Within PBEsol, In2GaSb3 [Imm2, orthorhombic] is found to have a formation energy of -0.1 eV per atom. Within PBEsol, KRbY2Cd2As4 [Cm, monoclinic] (+3% (001) biaxial strain, out-of-plane dimension fixed) is found to have a computed smallest direct gap of 0.552 eV. Li6CuCrF12 [R-3, rhombohedral] was studied in PBE+U, where its magnetic moment equals 0.1 μB per atom. Within PW91, Al2NP [P3m1, trigonal] (-2.4% axial strain in the [1-100] direction) is found to have an energy relative to the unstrained cell of 3.921 meV/atom and a uniaxial stress, positive in tension of -3.342 GPa. In2GaPSb2 [I-4m2, tetragonal] was studied in PBE0, where its computed band gap equals 1.0 eV. Within r2SCAN, ZrNbTi2Si4 [Pmm2] is found to have a lattice constant a of 3.655 Å, a lattice constant b of 7.471 Å, a lattice constant c of 4.678 Å, a density of 5.097 g/cm³ and a mean distance to the nearest neighbour of 2.616 Å. Within SevenNet-l3i5 (machine-learned potential), ScAlSi2O7 [C2, monoclinic] (-0.75% equibiaxial strain in (100)) is found to have an energy relative to the unstrained cell of 0.916 meV/atom and a mean in-plane stress, positive in tension of -1.829 GPa. B2 NiAl [Pm-3m] (+2% uniaxial strain along [111], other dimensions held) was studied in EAM (force field), where its lowest optical phonon at the zone centre (negative if imaginary) equals 298.5 cm⁻¹.